Calculated properties

Compound  Symmetry  Theory  Zone efficiency of a planar lens at 633 nm [%]
β-MgMoO4  C2/m  Meep, on r2SCAN with the gap of HSE06  23.9